Calculated properties

We ran DFT-LDA on Ca₅MgTe₆ (P31m) (remark: doubtful: it includes the strain energy of another functional's geometry) and found that its energy of mixing from MgTe and CaTe in the P63mc structure is 21.74 meV/atom.